Computed values

| formula | symmetry | system | method | remark | energy per atom referenced to the Cm-ordered phase with 50% unlike pairs [meV/atom] |
|---|---|---|---|---|---|
| In3As2Sb | Cm | Cm order with 44% unlike pairs | r2SCAN | doubtful: it includes the strain energy of another functional's geometry | 4.507 |
| monoclinic Sn3Si5Ge8 | Cm | Cm configuration, 54% heteroatomic pairs | GFN1-xTB (tight binding) | - | -4.984 |
| monoclinic SnSSe | C2/m | - | PBEsol+D3 | doubtful: it includes the strain energy of another functional's geometry | -3.179 |
| trigonal GaAlN2 | P3m1 | - | SevenNet-l3i5 (machine-learned potential) | - | 1.118 |